DFT results

| crystal | system | method | remark | result |
|---|---|---|---|---|
| reaction Ru(dmpd)2* + O* → Ru(CH3C(CH)CHC(CH2)CH3)(dmpd)* + OH* on Ru(10-15) precovered with 5.9 O per nm² | 1.69 nm² cell, dmpd: 2,4-dimethylpentadienyl | harmonic transition-state theory on rev-vdW-DF2 | this method missed its lab check on clean surfaces' barriers; the layer rearranges into a higher form than its reference, and a lower one may exist; the search may have missed a lower arrangement of the layer; may be too fast, as any rise to the separated fragments isn't counted | log10(kf/s⁻¹) at 200 °C, per site at unit coverages -3.4; log10(kf/s⁻¹) at 300 °C, per site at unit coverages -0.5; log10(kf/s⁻¹) at 400 °C, per site at unit coverages 1.5 |
| MoF6(a) → MoF5(a) + F(a) on Si-terminated Mo3Si(110) predosed to a coverage of 5.2 I atoms/nm² | 1.35 nm² cell | harmonic transition-state theory on RPBE//rev-vdW-DF2 | may be too fast, as any rise to the separated fragments isn't counted | log10 of the forward rate constant in s⁻¹ at 200 °C 10.2; log10 of the forward rate constant in s⁻¹ at 300 °C 10.6; log10 of the forward rate constant in s⁻¹ at 400 °C 10.9 |
| the reaction Rh(EtCp)(CO)2* + O* → Rh(CO)2* + cyclo[C(CH2CH3)(O)CHCHCHCH]* on Rh(111) precovered with 7.6 O per nm² | 1.57 nm² cell | harmonic transition-state theory on optB88-vdW//rev-vdW-DF2 | the same calculation in rev-vdW-DF2 missed its lab check on clean surfaces' barriers; the layer rearranges into a higher form than its reference, and a lower one may exist; the layer has a lower arrangement that the search missed; the barrier may be too high, as the path starts above the reactants' lowest state; the search may have missed a lower arrangement of the layer; the path may rise further; the barrier may be too low, as DFT didn't follow the whole path; a lower path may have been missed; only an estimate, as no saddle converged; may be too fast, as any rise to the separated fragments isn't counted | log10(kf/s⁻¹) at 200 °C, per site at unit coverages -18.7; log10(kf/s⁻¹) at 300 °C, per site at unit coverages -13.3; log10(kf/s⁻¹) at 400 °C, per site at unit coverages -9.5 |
| elementary step CH3CH(CH3)OH* → CH3CH(CH2)OH* + H* on EtCp-covered Mo(110) (2.3 EtCp nm⁻²) | 1.75 nm² cell | harmonic transition-state theory on optB88-vdW//rev-vdW-DF2 | the same calculation in rev-vdW-DF2 missed its lab check on clean surfaces' barriers; may be too fast, as any rise to the separated fragments isn't counted | log10 of the forward rate constant in s⁻¹ at 200 °C 2.0; log10 of the forward rate constant in s⁻¹ at 300 °C 3.8; log10 of the forward rate constant in s⁻¹ at 400 °C 5.0; log10 of the reactive sticking coefficient at 300 °C, neglecting site blocking by the layer -7.4 |
| the reaction CF3C(O)CC(CF3)O* → CF2C(O)CC(CF3)O* + F* on Al/Cu-terminated θ-CuAl2(101) | - | harmonic transition-state theory on optB88-vdW//rev-vdW-DF2 | the same calculation in rev-vdW-DF2 missed its lab check on barriers | log10 of the forward rate constant in s⁻¹ at 200 °C 10.7; log10 of the forward rate constant in s⁻¹ at 300 °C 11.1; log10 of the forward rate constant in s⁻¹ at 400 °C 11.3; lg(k_rev/s⁻¹) at 300 °C, site-normalised, unit coverages -2.4 |
| reaction Ir(MeCp)(cod)* + O* → Ir(MeCp)* + cyclo[CH(O)CH2CH2CHCHCH2CH2CH]* on Ir(211) | cod: 1,5-cyclooctadiene | harmonic transition-state theory on r²SCAN+rVV10//rev-vdW-DF2 | the same calculation in rev-vdW-DF2 missed its lab check on barriers; an adsorbate's ring lies on the surface, and has nearly left its metal; a much lower path may exist | log10(kf/s⁻¹) at 200 °C, per site at unit coverages -20.0; log10(kf/s⁻¹) at 300 °C, per site at unit coverages -13.9; log10(kf/s⁻¹) at 400 °C, per site at unit coverages -9.7 |
| SiH3N(CH3)2* → SiH2N(CH3)2* + H* on the Si-terminated NiSi2(111) surface with 3.5 N(CH3)2/nm² preadsorbed | 1.15 nm² cell | harmonic transition-state theory on RPBE//rev-vdW-DF2 | may be too fast, as any rise to the separated fragments isn't counted; the reactant is unbound in this method, so this means little | log10 of the forward rate constant in s⁻¹ at 200 °C -2.7; log10 of the forward rate constant in s⁻¹ at 300 °C -0.4; log10 of the forward rate constant in s⁻¹ at 400 °C 1.3 |
| surface reaction Zr(C2H5)Cl3* + H* → ZrCl3* + C2H6* on D0₂₃-structured ZrAl3(110) terminated by Al | - | harmonic transition-state theory on r²SCAN+rVV10//rev-vdW-DF2 | the same calculation in rev-vdW-DF2 missed its lab check on barriers; the saddle is only one stage's, and another may be higher; DFT didn't follow the whole path | log10(kf/s⁻¹) at 200 °C, per site at unit coverages 4.5; log10(kf/s⁻¹) at 300 °C, per site at unit coverages 6.1; log10(kf/s⁻¹) at 400 °C, per site at unit coverages 7.2; lg(k_rev/s⁻¹) at 300 °C, site-normalised, unit coverages 7.5 |
| CH2CCH* → CH2CC* + H*, Al/Cu-terminated η2-CuAl(001), axes b < c < a | - | harmonic transition-state theory on optB88-vdW//rev-vdW-DF2 | the same calculation in rev-vdW-DF2 missed its lab check on barriers | log10 of the forward rate constant in s⁻¹ at 200 °C 1.3; log10 of the forward rate constant in s⁻¹ at 300 °C 3.4; log10 of the forward rate constant in s⁻¹ at 400 °C 4.9; lg(k_rev/s⁻¹) at 300 °C, site-normalised, unit coverages 6.9 |
| surface reaction chd(ads) → cyclo[CH2CHCHCHCHCH](ads) + H(ads) on Pt(111) | chd: 1,3-cyclohexadiene | harmonic transition-state theory on RPBE//rev-vdW-DF2 | - | log10 of the forward rate constant in s⁻¹ at 200 °C 5.5; log10 of the forward rate constant in s⁻¹ at 300 °C 6.8; log10 of the forward rate constant in s⁻¹ at 400 °C 7.7; lg(k_rev/s⁻¹) at 300 °C, site-normalised, unit coverages 4.6; log10 of the reaction probability per incident gas molecule at 300 °C -5.8 |
| the reaction SiHCl3* → SiCl3* + H* on Cu(111) | - | harmonic transition-state theory on RPBE//rev-vdW-DF2 | the reactant is unbound in this method, so this means little | log10 of the forward rate constant in s⁻¹ at 200 °C 7.5; log10 of the forward rate constant in s⁻¹ at 300 °C 8.3; log10 of the forward rate constant in s⁻¹ at 400 °C 8.9 |
| SiH3CH3* → CH3* + SiH3* on W(110) | - | harmonic transition-state theory on rev-vdW-DF2 | this method missed its lab check on barriers; it probably has a faster way to split | log10 of the forward rate constant in s⁻¹ at 200 °C 1.5; log10 of the forward rate constant in s⁻¹ at 300 °C 3.5; log10 of the forward rate constant in s⁻¹ at 400 °C 4.9; lg(k_rev/s⁻¹) at 300 °C, site-normalised, unit coverages 3.9; log10 of the reaction probability per incident gas molecule at 300 °C 0.0 |